Simulation summary

With r²SCAN, we obtain for Hg$_2$As$_3$Br (space group C2/c, monoclinic) an electronic contribution to the dielectric constant from r2SCAN of 11.72.
With r²SCAN, we obtain for high-temperature cubic barium sulfate an electronic contribution to the dielectric constant from r2SCAN of 2.58.
Calculations on cesium metaphosphate (space group P2$_1$, monoclinic) with r²SCAN yield an electronic contribution to the dielectric constant from r2SCAN of 2.31.
With r²SCAN, we obtain for Cs3SbBr6 (space group R-3) an electronic contribution to the dielectric constant from r2SCAN of 3.14.
Calculations on PaCsTe$_3$ (space group Pm-3m, cubic) with r²SCAN yield an electronic contribution to the dielectric constant from r2SCAN of 14.08.
Calculations on Au$_4$PbBaS$_4$ (space group C2, monoclinic) with r²SCAN yield an electronic contribution to the dielectric constant from r2SCAN of 7.33.
With r²SCAN, we obtain for Pt$_4$Si$_3$P$_2$S$_3$ (space group R3, rhombohedral) an electronic contribution to the dielectric constant from r2SCAN of 14.59.
With r²SCAN, we obtain for BiNaO$_2$ (space group C2/c, monoclinic) an electronic contribution to the dielectric constant from r2SCAN of 4.76.